Computed values

Q: What does PBE+D3(BJ) give for VWS2Se2 (space group P3m1)?
A: The net magnetic moment is 0.13 μB/atom.

Q: What does DFT (PBEsol) give for VNb₃O₈ (space group Cmmm, orthorhombic) (remark: not the ground state)?
A: The net magnetic moment is 0.25 μB/atom.

Q: What does DFT (PBE) give for V₂MnCrO₈ (space group C2/m, monoclinic) ((001) biaxial strain, ε_∥ = +1%, ε_⊥ = 0)?
A: The net magnetic moment is 0.58 μB/atom.

Q: What does DFT (PBE) give for Pb2HfRuO6 (space group I4/m) (-2.4% biaxial strain in the (110) plane)?
A: The net magnetic moment is 0.20 μB/atom.

Task: estimate the r²SCAN+rVV10 result for CrPtO₂ (space group R3̄m, rhombohedral) (constrained to the PtCoO₂ lattice).
Answer: net magnetic moment 0.73 μB/atom

Task: estimate the r2SCAN meta-GGA result for SnInAu₃Ni₃ (space group Pmm2, orthorhombic).
Answer: net magnetic moment 0.12 μB/atom

Q: What does DFT (PBE) give for VIr₃O₈ (space group Cmmm, orthorhombic)?
A: The net magnetic moment is 0.05 μB/atom.

Q: What does DFT (PBEsol) give for Pt₂Pd₃Ge₂V₃ (space group P3m1, trigonal)?
A: The net magnetic moment is 0.21 μB/atom.

Q: What does HSE06 hybrid DFT give for TiMnO4 (space group Pmn21) (remark: not the ground state)?
A: The net magnetic moment is 0.50 μB/atom.

Q: What does DFT-LDA give for La3Mn3Al2C2 (space group P-4m2) (at 8 GPa)?
A: The net magnetic moment is 0.59 μB/atom.

Task: estimate the r²SCAN+D3(BJ)-ATM result for Pt₂ErSi₂ (space group I4/mmm, tetragonal).
Answer: net magnetic moment 0.57 μB/atom

Q: What does r2SCAN meta-GGA give for Mn₂HgCdS₄ (space group P3m1, trigonal) (remark: not the ground state)?
A: The net magnetic moment is 1.25 μB/atom.

Q: What does AM05 give for MnHf (space group Pm3̄m, cubic)?
A: The net magnetic moment is 0.35 μB/atom.

Q: What does DFT (PBEsol) give for Co3Cu3Sn2 (space group R3m)?
A: The net magnetic moment is 0.32 μB/atom.

Q: What does DFT-LDA give for VCl₂ (space group C2/m, monoclinic) (applied [010]–[001] shear of +4.5%)?
A: The net magnetic moment is 0.00 μB/atom.

Task: estimate the r2SCAN meta-GGA result for MnCrB7C (space group Pm).
Answer: net magnetic moment 0.07 μB/atom